First-principles data

crystal & symmetry & system & method & DOS near E$_F$ (about ±0.2 eV) [states/eV per atom] \\
\hline
SnGe & P63/mmc & (10-10) surface, 10.1 Å film & DFT-LDA & 0.433 \\
Pt$_2$GeSi(100) surface & #31 & 5.5 Å film & DFT (PBE) & 0.453 \\